First-principles data

Q: What does ωB97M-V//ωB97X-D3(BJ) give for the TiCl3(CO)⁻ + Cl dissociation channel of isolated TiCl4(CO)⁻ (remark: not checked against measurements)?
A: The D(0 K) is 3.62 eV.

Task: estimate the HSE06 result for migration of the As interstitial in alpha-beryllium oxide (path: the lowest for long-range travel, charge -1) (remark: a rival form or path lies close; not checked against measurements).
Answer: lowest principal value of the migration dipole tensor, P_saddle − ⟨P_ground⟩ with the ground state averaged over its orientations (positive when it dilates the lattice) -11.0 eV, intermediate principal value of the saddle-point elastic dipole tensor relative to the orientation-averaged ground state (positive = expansive) 0.4 eV and max. principal value of the migration dipole tensor, transition state minus orientational average of the ground state (> 0 for expansion) 15.2 eV

Task: estimate the ωB97M-V//ωB97X-D3(BJ) result for gaseous BMe3(NCMe) (name: (acetonitrile)trimethylboron).
Answer: ΔE_relax (cation, neutral geometry → cation geometry) -1.07 eV

Task: estimate the LAK + Landauer transport result for Al substituting for Ni at the asymmetric 52.2° grain boundary (3 -4 0)/(2 -11 10) (Σ75) in CsCl-type NiAl (lowest arrangement found, 6.5 antisite atoms per nm²) (remark: the same calculation in r2SCAN missed its lab check on pure metals' clean boundaries; includes any change in the boundary's own structure; may depend on the cell's size; may not be converged).
Answer: Δγ_GB (specific resistance change from the clean GB) 0.251 fΩ m²

Q: What does scalar-relativistic r2SCAN give for a free pair of neutral vanadium and tellurium atoms (lowest electronic state found)?
A: The HOMO level at 0.7 Å separation is -3.84 eV, the HOMO level at 0.8 Å separation is -3.46 eV, the HOMO level at 0.9 Å separation is -4.48 eV, the HOMO level at 1 Å separation is -4.12 eV, the HOMO level at 1.1 Å separation is -5.32 eV and the HOMO level at 1.2 Å separation is -4.60 eV.

Task: estimate the r2SCAN+rVV10 result for the etch step (*Si)SiBr3 + HCl(g) → *SiH + SiBr3Cl(g) (HCl breaking the last Si-Si back bond) on Si(111) with a single hydrogen atom chemisorbed on each first-layer silicon atom (1.15 nm² cell).
Answer: ZPE correction to the activation energy from the adsorbed state -0.06 eV, ZPE correction to the transition-state energy relative to the separated reactants -0.04 eV, ΔZPE for reactant adsorption 0.03 eV and vibrational zero-point energy of the separated products relative to that of the separated reactants 0.05 eV

Q: What does PBE0-D3(BJ)//ωB97X-D3(BJ) give for gaseous RhBr2 (name: rhodium dibromide) (remark: the doublet is spin-contaminated, so the true gap may differ much)?
A: The E_elec(S = 1/2) − E_elec(S = 3/2) is 0.35 eV.

Q: What does detailed balance with unit sticking on r2SCAN+rVV10//rev-vdW-DF2 give for NO adspecies on the Si termination of C54 TiSi2(111) (remark: the same calculation in rev-vdW-DF2 missed its lab check on binding energies)?
A: The log10 k_des (s⁻¹) at 200 °C is -9.6, the log10 k_des (s⁻¹) at 300 °C is -5.0 and the log10 k_des (s⁻¹) at 400 °C is -1.7.

Task: estimate the r2SCAN+rVV10//rev-vdW-DF2 result for the reaction Zn(C2H5)(acac)* → Zn(acac)* + C2H5* on Cu(111) (acac: acetylacetonate) (remark: the same calculation in rev-vdW-DF2 missed its lab check).
Answer: activation energy (E_a) relative to the adsorbed reactant state 0.30 eV and transition-state level on the energy profile, with the gas-phase reactant as zero -1.38 eV

Task: estimate the B2GP-PLYP-D3(BJ)//ωB97X-D3(BJ) result for gaseous RhS2 (name: rhodium disulfide) (remark: not checked against measurements; a ground state's spin is unsure; a species has a lower, rearranged form; lacks the spin-orbit correction).
Answer: ionisation energy (vertical) 9.37 eV and adiabatic electron affinity (AEA) 2.80 eV

Task: estimate the CCSD(T)//ωB97X-D3(BJ) result for the reaction WSF2(g) → WSF(g) + F(g) (remark: not checked against measurements).
Answer: 0 K bond dissociation energy 6.06 eV

Q: What does rev-vdW-DF2 give for an 8-layer stack of H-MoTe2 in AbA BcB CaC AbA BcB CaC AbA BcB stacking (sites lettered from the bottom, anions in capitals) (remark: not checked against measurements)?
A: The ⟨φ⟩_2 − ⟨φ⟩_1 (layer averages of the electrostatic potential at the atoms, numbered from the lowest layer) is -47.6 mV, the ⟨φ⟩_3 − ⟨φ⟩_2 (layer averages of the electrostatic potential at the atoms, numbered from the lowest layer) is -58.3 mV, the ⟨φ⟩_4 − ⟨φ⟩_3 (layer averages of the electrostatic potential at the atoms, numbered from the lowest layer) is -58.1 mV, the ⟨φ⟩_5 − ⟨φ⟩_4 (layer averages of the electrostatic potential at the atoms, numbered from the lowest layer) is -58.0 mV, the ⟨φ⟩_6 − ⟨φ⟩_5 (layer averages of the electrostatic potential at the atoms, numbered from the lowest layer) is -57.9 mV and the ⟨φ⟩_7 − ⟨φ⟩_6 (layer averages of the electrostatic potential at the atoms, numbered from the lowest layer) is -58.1 mV.

Task: estimate the r2SCAN-D4/SMD//B3LYP-D4 result for the aqueous cleavage of the Si-O bond of Si(OH)3-OGe(OH)3 (a cluster model of SiGe's oxide) by acid hydrolysis with H3O⁺ (3 further explicit waters, etchant at 1 mol/L, associative path) (remark: this method missed its lab check; probably too high, as the hydronium must stay beside the bond).
Answer: largest free energy barrier at 25 °C measured from the reactants or any preceding minimum 79.5 kJ mol⁻¹ and common logarithm of the transition-state theory (TST) rate per bond per second in 1 molar etchant at 25 °C -1.1

Task: estimate the r2SCAN+rVV10 result for the reaction O-H* + O-Hf(NMe2)3* → (O)2Hf(NMe2)2* + HNMe2 (later ligand exchange; following O-H* + Hf(NMe2)4 → O-Hf(NMe2)3* + HNMe2; the grafted Hf is bonded to two O and one OH of the surface) on hydroxylated monoclinic HfO2(001) with 7.6×10¹⁴ cm⁻² bridging OH groups (1.06 nm² cell) (remark: not checked against measurements).
Answer: ΔE_rxn (separated products) 0.56 eV, reaction energy with products still adsorbed -0.70 eV and desorption energy of the gaseous product 1.27 eV

Task: estimate the LAK on r2SCAN geometries result for a Zn atom (bonded to 4 O; 3.44 Å from the defect) at an O vacancy holding two H (charge 0; as two H on metals; the missing O was bonded to 2 Ga and 2 Zn; nearest metals Ga at 1.9 Å, Zn at 2.3 Å, Zn at 2.7 Å, Zn at 3.0 Å and Ga at 3.0 Å) in amorphous gallium zinc oxide with an atomic Ga:Zn ratio of 1:1 (remark: such values missed their lab check; a learned potential made the glass).
Answer: electric quadrupole interaction constant C_Q(⁶⁷Zn) -17.1 MHz

Q: What does detailed balance with unit sticking on RPBE//rev-vdW-DF2 give for MoO2Br2_ads on molybdenum (110) (remark: the same calculation in rev-vdW-DF2 missed its lab check on binding energies)?
A: The log10 k_des (s⁻¹) at 200 °C is -16.2, the log10 k_des (s⁻¹) at 300 °C is -10.3 and the log10 k_des (s⁻¹) at 400 °C is -6.1.